DFT results

Task: estimate the PBE0-D3(BJ)//ωB97X-D3(BJ) result for the gas-phase dissociative ionization e⁻ + Co(allyl)(CO) → Co(CO)⁺ + allyl + 2 e⁻ (remark: not checked against measurements).
Answer: thermochemical threshold at 0 K 9.47 eV

Q: What does PBE0-D3(BJ)//ωB97X-D3(BJ) give for the gas-phase dissociative ionization e⁻ + Al(CH2Ph)Cl2 → Al(CH2Ph)Cl⁺ (rearranged) + Cl + 2 e⁻ (remark: not checked against measurements)?
A: The thermochemical threshold at 0 K is 11.37 eV.